DFT results

r2SCAN+SOC gives a neutral Mo vacancy in VMo2 [I4/mmm] (27-atom cell) a density of states within about 0.4 eV of the Fermi level of 0.714 states/eV per atom.

DFT (PBEsol) predicts that a Re_Fe center in CuAl2-type iron distannide (1 in 8) (remark: not the ground state) has a density of states within about 0.4 eV of the Fermi level of 0.607 states/eV per atom, a spin polarisation near the Fermi level of -27.21 %, a net spin moment of the cell of 10.58 μB and a largest spin moment on one atom of 1.780 μB.

DFT (LDA) gives an O_i[0] center in NiAg8 [I4/mmm, #139] (27-atom cell) a density of states within about 0.4 eV of the Fermi level of 0.445 states/eV per atom, a net spin moment of the cell of 0.000 μB and a largest spin moment on one atom of 0.000 μB.

hybrid DFT (HSE06) gives Sb substituting for Sn (site 2 of 3) in Ba2Rh3IrSn4 [P-4m2] (1 in 16) a density of states within about 0.4 eV of the Fermi level of 0.472 states/eV per atom.

DFT (PBEsol) gives VW2B2 [P4/mbm] a density of states within about 0.4 eV of the Fermi level of 0.459 states/eV per atom.

DFT (LDA) predicts that a C_H center (9-fold site) in plutonium trihydride [P63/mmc, #194] (5.56% C) (remark: not the ground state) has a density of states within about 0.4 eV of the Fermi level of 1.383 states/eV per atom, a spin polarisation near the Fermi level of 96.93 %, a net spin moment of the cell of 26.76 μB and a largest spin moment on one atom of 3.850 μB.

BLYP predicts that Ge substituting for Si (next to 2 Pd, 4 Pt and 2 Si) in PtPdSi2 [Pmc21] (25% Ge) has a density of states within about 0.4 eV of the Fermi level of 0.264 states/eV per atom.

DFT (r2SCAN) gives a neutral Ca-on-Pt antisite (next to 3 Ca, 2 Ga and 4 Sn) in Ca2Pt2GaSn3 [Cm] (32-atom cell) a density of states within about 0.4 eV of the Fermi level of 0.356 states/eV per atom.

optPBE-vdW predicts that Ti4NiAg [P4/mmm, #123] has a density of states within about 0.4 eV of the Fermi level of 0.816 states/eV per atom.

hybrid DFT (HSE06) predicts that a Ca_i[0] center in CaRuPtSi2 [I-4m2, #119] (25-atom cell) has a density of states within about 0.4 eV of the Fermi level of 0.236 states/eV per atom.

DFT (PBEsol) predicts that V4AlSe8 [F-43m, #216] has a density of states within about 0.4 eV of the Fermi level of 0.445 states/eV per atom, a spin polarisation near the Fermi level of -1.74 % and a largest spin moment on one atom of 1.194 μB.

r2SCAN+D3(BJ) predicts that a P_S center (site 2 of 4) in NbWV2S8 [Imm2, #44] (1 in 16) has a density of states within about 0.4 eV of the Fermi level of 0.344 states/eV per atom, a spin polarisation near the Fermi level of 6.31 %, a net spin moment of the cell of 2.876 μB and a largest spin moment on one atom of 1.054 μB.

DFT (PBEsol) gives SnSi5C4Ge2 [Pmm2, #25] a density of states within about 0.4 eV of the Fermi level of 0.153 states/eV per atom.

DFT (r2SCAN) gives a V_Ta[0] center (5-fold site) in Sc2Ta3C4 [C2/m, #12] (27-atom cell) a density of states within about 0.4 eV of the Fermi level of 0.294 states/eV per atom.

HSEsol predicts that a V_Pd[0] center (site 2 of 5) in ZrTiPd14 [P4/mmm, #123] (32-atom cell) has a density of states within about 0.4 eV of the Fermi level of 0.639 states/eV per atom.

DFT (r2SCAN) predicts that a V_Zr[0] center (site 3 of 4) in Zr8Ga4CN3 [P-3m1, #164] (48-atom cell) has a density of states within about 0.4 eV of the Fermi level of 0.350 states/eV per atom.